At the LDA level, TiRh4Al5 (#123) shows a formation energy of -0.97 eV/atom.